Formula	Case	Theory	Remark	E_VBM − E_vac for the upper half of the slab [eV]	LUMO energy of the top half of the slab with respect to the vacuum level [eV]
fluorinated bixbyite Y2O3(111), with 3.1 bridging F per nm², after adsorbing 2.1 HF per nm²	1.94 nm² cell	r2SCAN+rVV10	-	-5.62	-1.25
HBr-covered tetragonal SrTiO₃(001), TiO₂-terminated, at 5.0 HBr per nm², starting from the bare surface	surface area of 1.21 nm² per cell	r2SCAN+rVV10	a rebuilt layer, which a real surface needn't reach	-7.58	-5.28
GaN(101̄0) + 6.1 F/nm² (adsorbed on the bare surface)	surface area of 0.99 nm² per cell	r2SCAN+rVV10	a rebuilt layer, which a real surface needn't reach	-6.42	-4.11
Si(111)-(2×2) with adatoms and rest atoms and 5.9 HF nm⁻² adsorbed on the initially clean surface	surface area of 1.53 nm² per cell	HSE06//r2SCAN+rVV10	a rebuilt layer, which a real surface needn't reach; r2SCAN+rVV10 missed its lab check on level shifts	-6.06	-4.35
restructured bare (0001) surface of β-Si₃N₄ following adsorption of 2.7 chlorine atoms per square nanometer	surface area of 1.50 nm² per cell	r2SCAN+rVV10	a rebuilt layer, which a real surface needn't reach	-5.52	-3.90
(2×1)-reconstructed Ge(100) with one H on every dimer atom after H→Cl exchange of 6.3 per nm²	surface area of 1.28 nm² per cell	r2SCAN+rVV10	this method missed its lab check on level shifts	-6.40	-5.08
diamond(111), with one H on each top C atom, after adsorbing 2.3 O per nm²	surface area of 0.88 nm² per cell	r2SCAN+rVV10	this method missed its lab check on level shifts	-4.07	-0.62
initially bare 4H-SiC(112̄0) after adsorption of 3.7 H per nm²	surface area of 1.07 nm² per cell	HSE06//r2SCAN+rVV10	r2SCAN+rVV10 missed its lab check on level shifts	-5.70	-3.70